DFT results

At the transition-state theory on r²SCAN+rVV10 (no better than guessing on published processes) level, the initial uptake of bis(cyclopentadienyl)dihydridomolybdenum with no inhibitor on adsorbate-free Mo(110) against non-crystalline Si$_3$N$_4$ with 4.3 NH$_2$ and 4.3 NH per square nanometre (precursor pressure of 10 Pa) (remark: this method missed its lab check on sticking probabilities; first steps on ideal surfaces, not a film's selectivity; one patch of a glass that a learned potential made; the slab has a lower form; this approach missed its lab check on selectivity; uptake on Mo(110) may be too high) shows an orders of magnitude by which uptake on Mo(110) is faster than on Si$_3$N$_4$ at 150 °C of 21.8, an orders of magnitude by which uptake on Mo(110) is faster than on Si$_3$N$_4$ at 250 °C of 18.7 and an orders of magnitude by which uptake on Mo(110) is faster than on Si$_3$N$_4$ at 350 °C of 16.6.